Calculations on monoclinic SnZrO4 (0 0 1) (C2/c) (slab thickness = 7.6 Å) with DFT-PBEsol yield a CBM depth below vacuum of 4.05 eV.